Simulation summary

Formula  Space group  System  Functional  Remark  V/N [Å3/atom]
Hg4Se3Te  Amm2  -  PBEsol  -  30.2
HfTiSn2C4  P3m1  -1% isotropic strain within the (11-20) plane  PET-OMAD-S (machine-learned potential)  -  15.0
Nb3WMo4  P4/mmm  -  MACE-MPA-0 (machine-learned potential)  -  16.6
SiGe9  I-4m2  -  r²SCAN0  -  22.1
mercurous nitrite (HgNO2)  P21/c  pressurized to 3 GPa  rVV10  -  14.4
tristrontium tungstate (Sr3WO6)  C2/m  -  PET-OMat-S (machine-learned potential)  -  15.4
RbBrF2  P63/mmc  -  r2SCAN  -  27.0
HgBi2F8  C2/m  -  r²SCAN+SOC  -  15.7
Ti4PtLi  P4/mmm  -  PET-OMat-S (machine-learned potential)  -  16.9
AlSnS2  R-3m  -  AM05  -  20.9
YCrF6  R-3  -  r2SCAN  doubtful: two programs disagree under PBEsol  16.9
MgCd5Se6  P3m1  -  r2SCAN  -  28.4